Simulation summary

Task: estimate the r2SCAN meta-GGA result for nitrogen vacancy (V_N) in the vicinity of the Al2SiO5/GaN(0001) interface (6.2 Å into the GaN from interface 2, the N face, (000-1), of GaN against Al2SiO5, total charge +1, reaction: the N vacancy + H2 → 2 H on its cations) (remark: one path at one site in one model; the H2 is bound to the site; the start was held apart, and is no minimum; not checked against measurements).
Answer: reaction energy ΔE_r (E_FS − E_IS) -1.97 eV

Q: What does r2SCAN on HSE06 geometries give for a substitutional Cl dopant (ClSi) in silicon (Si) (charge 0, spin 1/2, about C1 symmetry, nucleus: Si with 4 Si at 2.35 to 2.36 Å, 6.81 Å from the atom with the most spin) (remark: may be spin-contaminated)?
A: The local spin population from Voronoi analysis is -0.027 electrons.

Q: What does r2SCAN meta-GGA give for V_O defect in the interface region of a-HfO2 on a-SiO2, interface model 2 (1.0 Å into the amorphous HfO2 from interface 1, total charge +2, reaction: H in the O vacancy + H on a nearby anion → the vacancy + H2) (remark: one path at one site in one model; not checked against measurements)?
A: The E_TS − E_FS is 0.12 eV.

Task: estimate the r2SCAN on HSE06 geometries result for substitutional Cr on the Ti site (CrTi) in anatase titania (space group I41/amd) (charge +2, spin 1, about Cs symmetry, nucleus: O with 2 Ti at 1.92 to 1.94 Å and 1 Cr at 2.06 Å, 2.06 Å from the atom with the most spin) (remark: a lower, rearranged state exists; the ground state is unsure; in a test radical the isotropic part was over 25% off the all-electron value).
Answer: ¹⁷O isotropic hyperfine coupling constant -1.28 MHz and ¹⁷O anisotropic hfi parameter (A∥ − a)/2 -3.16 MHz

Q: What does HSE06 hybrid DFT give for H-decorated O_C near the interface of SiO2 on 4H-SiC(11-20) (2.5 Å on the 4H-SiC side of interface 1) (remark: one site in one model; this method missed its lab check)?
A: The Fermi contact coupling of 29Si at the atom carrying the most spin, charge state 0 is -508.0 MHz.

Task: estimate the HSE06 hybrid DFT result for Hf on Al's site next to Zr on Al's site in wurtzite AlN (space group P63mc) (charge 0, spin 1, about Cs symmetry, nucleus: Al with 4 N at 1.82 to 1.90 Å, 3.22 Å from the atom with the most spin, mean of 2 alike) (remark: the ground state is unsure; the isotropic part lacks core polarization).
Answer: isotropic hyperfine parameter a for ²⁷Al 14.9 MHz and b(²⁷Al) = (A_∥ − A_iso)/2 0.99 MHz

Q: What does binary-encounter-Bethe (BEB) theory on Hartree-Fock orbitals with an ωB97M-V threshold give for gaseous AlH(OMe) (name: hydrido(methoxo)aluminium) (remark: this method missed its lab check)?
A: The maximum total electron-impact ionization cross section is 7.89 Å².

Task: estimate the ωB97M-V//ωB97X-D3(BJ) result for the gas-phase oxidative addition Ru(CH3)Cp(CO) + GeH4 → RuH(GeH3)(CH3)Cp(CO) (remark: this method missed its lab check on transition metals' reaction enthalpies).
Answer: 298 K reaction enthalpy -142.1 kJ/mol, Δ_rG(100 °C, 1 bar) -81.0 kJ/mol, Δ_rG(200 °C, 1 bar) -64.5 kJ/mol, Δ_rG(300 °C, 1 bar) -48.2 kJ/mol and Δ_rG(400 °C, 1 bar) -32.1 kJ/mol